Bi2CdO2Se2 [P42/nmc] by r2SCAN meta-GGA -> principal EFG component V_zz at the Bi site -10.7 ×10²¹ V/m², bismuth electric field gradient (EFG) asymmetry parameter 0.42, magnitude of the Bi quadrupole coupling constant 109 MHz, max. NQR freq. (Bi) 17.9 MHz, principal EFG component V_zz at the Cd site -5.35 ×10²¹ V/m², cadmium electric field gradient (EFG) asymmetry parameter 0.00
Cu4NaSb2 [R-3m] by r2SCAN meta-GGA -> principal EFG component V_zz at the Na site -0.14 ×10²¹ V/m², sodium electric field gradient (EFG) asymmetry parameter 0.00, magnitude of the Na quadrupole coupling constant 0.356 MHz, max. NQR freq. (Na) 0.178 MHz, principal EFG component V_zz at the Sb site -4.36 ×10²¹ V/m², antimony electric field gradient (EFG) asymmetry parameter 0.00